Within r2SCAN, CaGe3Sr4 (I4/mcm) is found to have an ε2^inter(3 eV) of 11 and an ε2^inter(5 eV) of 5.1.

Within r2SCAN+U, Ba2CuOsO6 (I4/mmm) is found to have a zz component of the Ba electric-field-gradient tensor in its principal axis system of -1.51 ×10²¹ V/m², a η of the EFG at Ba of 0.00, an unsigned quadrupole coupling constant (QCC) of Ba of 8.64 MHz, a highest Ba NQR frequency of 4.32 MHz, a zz component of the Cu electric-field-gradient tensor in its principal axis system of -18.9 ×10²¹ V/m² and a η of the EFG at Cu of 0.00.

Within r2SCAN+rVV10, La2Sb2Y (P4/mbm) (remark: metallic, and in good metals electrons carry most of the heat) is found to have a bulk modulus divided by modulus of rigidity of 1.88, a longitudinal sound velocity vL of 4.03 km/s, a sound velocity vT (shear mode) of 2.25 km/s, a Debye velocity of 2.51 km/s, a Debye temperature TD of 236 K and an amorphous limit of the lattice thermal conductivity of 0.48 W/(m K).

Within r2SCAN shifted to the HSE06 gap, P4Rb2SiZn3 (C222) is found to have a n (E ∥ a, λ = 589 nm) of 3.09, a nb(589 nm) of 2.65 and a refractive index along the c axis at 589 nm of 3.08.

Mo2V2W (C2/m) was studied in r2SCAN, where its V 3d PDOS per atom integrated over occupied states equals 3.9, its occupied V 3d band centre relative to EF equals -1.66 eV, its W 5d PDOS per atom integrated over occupied states equals 5.0, its occupied W 5d band centre relative to EF equals -2.57 eV, its Mo 4d PDOS per atom integrated over occupied states equals 5.3 and its occupied Mo 4d band centre relative to EF equals -2.40 eV.

Within r2SCAN, Mg2Rh5Si2Sn (P4/mbm) is found to have a zz component of the Mg electric-field-gradient tensor in its principal axis system of 0.83 ×10²¹ V/m², a η of the EFG at Mg of 0.63, an unsigned quadrupole coupling constant (QCC) of Mg of 4.00 MHz, a highest Mg NQR frequency of 1.12 MHz, a zz component of the Sn electric-field-gradient tensor in its principal axis system of 5.74 ×10²¹ V/m² and a η of the EFG at Sn of 0.00.

Ca2Cu2Rh (Immm) was studied in r2SCAN, where its elastic tensor component C11 equals 137 GPa, its elastic tensor component C12 equals 75.7 GPa, its elastic tensor component C13 equals 32.3 GPa, its elastic tensor component C22 equals 123 GPa, its elastic tensor component C23 equals 38.4 GPa and its elastic tensor component C33 equals 97.7 GPa.

Within r2SCAN, CrCo5P (P4/mmm) is found to have a plasma frequency ωp of 3.28 eV, a root-mean-square Fermi velocity of 2.49 ×10⁵ m/s, a figure of merit ρ0λ of 13.2 ×10⁻¹⁶ Ω m², a min. plasma freq. of 2.98 eV, a ħω_p (max) of 3.42 eV and a best-axis ρλ of 11.5 ×10⁻¹⁶ Ω m².

Within r2SCAN, HfNa2O6Te (R-3) is found to have an electron band mass of 0.54 m_e.

Hf2MgO5 (Cmcm) was studied in r2SCAN, where its elastic tensor component C11 equals 299 GPa, its elastic tensor component C12 equals 135 GPa, its elastic tensor component C13 equals 84.9 GPa, its elastic tensor component C22 equals 284 GPa, its elastic tensor component C23 equals 86.6 GPa and its elastic tensor component C33 equals 260 GPa.

Ag2Se3Sn (Imm2) was studied in r2SCAN+rVV10, where its ε2^inter(3 eV) equals 4.1 and its ε2^inter(5 eV) equals 6.4.

Sr8BiSb3I4 (R-3m) was studied in r2SCAN+rVV10, where its ⟨q_Bader⟩(Sr) equals 1.44 e, its ⟨q_Bader⟩(Bi) equals -1.96 e, its ⟨q_Bader⟩(Sb) equals -2.01 e and its ⟨q_Bader⟩(I) equals -0.88 e.